Simulation summary

We ran LDA on Pt8IrMo (No. 83) (remark: doubtful: it includes the strain energy of another functional's geometry) and found that its energy of mixing from IrPt4 and MoPt4 in the I4/m structure is -27.67 meV/atom.